Calculated properties

Task: estimate the transition-state theory on HSE06-D3(BJ)//r2SCAN+rVV10 with a CCSD(T) cluster correction result for the etch step (*O)3Si(OCH3) + HF(g) → (*O)3SiF + CH3OH(g) (HF replacing OCH3) on low-cristobalite SiO$_2$(101) with 4.9 OCH$_3$ per square nanometre (supercell cross-section 1.63 nm²) (remark: r2SCAN+rVV10 missed its lab check on barriers).
Answer: log₁₀[r(1 Torr, 25 °C)/s⁻¹] for reaction from the gas phase (r per free site) -14.0, log₁₀[r(1 Torr, 250 °C)/s⁻¹] for reaction from the gas phase (r per free site) -7.1, log₁₀[r(1 Torr, 600 °C)/s⁻¹] for reaction from the gas phase (r per free site) -3.4, decadic logarithm of the barrier-crossing rate constant in s⁻¹ from the adsorbed state at 25 °C -10.3, decadic logarithm of the barrier-crossing rate constant in s⁻¹ from the adsorbed state at 250 °C -0.8 and decadic logarithm of the barrier-crossing rate constant in s⁻¹ from the adsorbed state at 600 °C 4.3

Q: What does transition-state theory on RPBE//r2SCAN+rVV10 give for the etch step (*Ge)2Ge(OH)2 + HF(g) → (*Ge)GeF(OH)2 + *GeH (HF breaking the Ge-Ge back bond; once the site has reacted with 1 H2O) on H-terminated Ge(100)-(2×1) (one H per dimer atom) (supercell cross-section 1.28 nm²) (remark: r2SCAN+rVV10 missed its lab check on barriers)?
A: The log₁₀[r(1 Torr, 25 °C)/s⁻¹] for reaction from the gas phase (r per free site) is -22.7, the log₁₀[r(1 Torr, 250 °C)/s⁻¹] for reaction from the gas phase (r per free site) is -11.8, the log₁₀[r(1 Torr, 600 °C)/s⁻¹] for reaction from the gas phase (r per free site) is -5.9 and the decadic logarithm of the barrier-crossing rate constant in s⁻¹ from the adsorbed state at 25 °C is -14.8.

Q: What does transition-state theory on HSE06-D3(BJ)//r2SCAN+rVV10 with a CCSD(T) cluster correction give for the reaction O-H* + AlMe3 → O-AlMe2* + CH4 (first ligand exchange) on Si(111), with one OH on each top Si atom (slab area 1.15 nm² per cell) (remark: r2SCAN+rVV10 missed its lab check on barriers)?
A: The log10 of the pseudo-first-order rate constant (s⁻¹) for reaction of a free site with the gas at 1 Torr and 300 °C is 4.0, the log10 of the pseudo-first-order rate constant (s⁻¹) for reaction of a free site with the gas at 1 Torr and 400 °C is 3.3, the decadic logarithm of the unimolecular rate constant (s⁻¹) for reaction of the adsorbed complex at 100 °C is 5.7, the decadic logarithm of the unimolecular rate constant (s⁻¹) for reaction of the adsorbed complex at 200 °C is 7.2, the decadic logarithm of the unimolecular rate constant (s⁻¹) for reaction of the adsorbed complex at 300 °C is 8.2 and the decadic logarithm of the unimolecular rate constant (s⁻¹) for reaction of the adsorbed complex at 400 °C is 8.9.